Q: What does PET-OMAD-S (machine-learned potential) give for Nb5MoC3N3 in P3m1?
A: The Voigt–Reuss–Hill shear modulus is 163.9 GPa, the Hill-averaged Young's modulus is 416.4 GPa, the C11 is 527.2 GPa, the C12 is 201.3 GPa, the C13 is 173.6 GPa and the C33 is 571.1 GPa.

Task: estimate the optPBE-vdW result for AlS in P63/mmc (at 3 GPa).
Answer: lowest optical phonon frequency at Γ (imaginary shown as negative) 40.25 cm-1

Q: What does hybrid DFT (HSE06) give for Ti2TaPd3Ge3 in Amm2?
A: The near-Fermi-level density of states (DOS, window half-width ≈ 0.2 eV) is 0.328 states/eV per atom.

Q: What does MACE-MPA-0 (machine-learned potential) give for VCoSb in F-43m (at 2.5 GPa) (remark: without LO-TO splitting)?
A: The highest Γ-point phonon frequency is 223 cm-1.

Task: estimate the DFT-PBEsol result for La2EuCaMg2 in I4/mmm.
Answer: ΔHf -0.03 eV atom⁻¹

Task: estimate the DFT (r2SCAN) result for HfPtNi2 in P4/mmm.
Answer: near-Fermi-level density of states (DOS, window half-width ≈ 0.2 eV) 0.241 states/eV per atom and average band velocity magnitude at EF 2.825 10⁵ m/s

Q: What does DFT (r2SCAN) give for famatinite Cu3SbS4 (+2% uniaxial strain along [100])?
A: The near-Fermi-level density of states (DOS, window half-width ≈ 0.2 eV) is 0.156 states/eV per atom, the strain energy per atom is 1.260 meV/atom and the σ_uniaxial (tensile > 0) is 1.039 GPa.

Task: estimate the PBE0@PBE result for NaLiS in P4/nmm.
Answer: calculated energy gap 4.92 eV